First-principles data

r2SCAN run on SrCuZn (space group No. 187) finished: G-modulus = 16.2 GPa, Young's modulus = 43.3 GPa, Poisson ratio = 0.34, mass density = 5.07 g/cc, modulus of hydrostatic compression = 43.1 GPa, Ranganathan–Ostoja-Starzewski anisotropy index = 0.15